Simulation summary

| crystal | symmetry | theory | result |
|---|---|---|---|
| Rb2EuP4O12 | I-4 | r2SCAN meta-GGA | P 3p orbital occupancy per atom 0.8; band center ε_3p − E_VBM of occupied P states -9.20 eV; O 2p orbital occupancy per atom 4.6; band center ε_2p − E_VBM of occupied O states -7.56 eV |
| Pd14AgGe | Amm2 | r2SCAN meta-GGA | Ge 4p orbital occupancy per atom 2.6; germanium 4p band centre (filled states only, Fermi level at zero) -4.32 eV |